Computed values

With GGA-PBE, we obtain for ordered CoGe$_{0.625}$Si$_{0.375}$ [R3, #146] (shear strain of +6.75% between the [0001] and [1-100] directions) a mean NN distance of 2.329 angstrom, a minimum distance from Ge to its nearest neighbors of 2.333 angstrom and a maximum first-shell Ge–neighbour separation r$_{max}$ of 2.917 angstrom.

With r²SCAN, we obtain for InBNSb [R3m] a DOS within ~0.2 eV of E$_F$ of 0.115 states/eV per atom.

With GGA-PBEsol, we obtain for VHfS$_4$ [I-4m2, #119] (5 GPa) a cell length a of 4.802 angstrom, a lattice parameter c of 9.219 angstrom, a density ρ of 5.587 g/cm^3, a mean NN distance of 2.380 angstrom and an average V-site bond length (6 nearest neighbors) of 2.389 angstrom.

With PBE+D3(BJ), we obtain for Al$_4$P$_2$BiSb [Pmm2, #25] (ε_[010] = +1.2%, uniaxial) a strain-induced change in total energy of 1.071 meV per atom and an axial stress under uniaxial loading (tensile positive) of 1.116 GPa.